| Formula | Space group | Functional | Remark | Formation enthalpy [eV per atom] |
|---|---|---|---|---|
| Nb5MoSn2 | P-4m2 | PET-OMat-S (machine-learned potential) | - | -0.16 |
| intermetallic Hf6CdBi2 | P-62m | SevenNet-l3i5 (machine-learned potential) | doubtful: it relaxed to a cell whose proportions differ from the given one's by over 8% | -0.05 |